With PBEsol on HSE06 geometries, we obtain for interstitial Zr in diamond cubic Si [Fd-3m] (charge +1, spin 3/2, about Td symmetry, nucleus: Si with 4 Si at 2.34 to 2.47 Å and 1 Zr at 2.81 Å, 2.81 Å from the atom with the most spin, mean of 6 alike) (remark: the isotropic part lacks core polarization) an isotropic HFCC of ²⁹Si of -0.63 MHz and a ²⁹Si dipolar hyperfine coupling T (A∥ = a<sub>iso</sub> + 2T) of -3.30 MHz.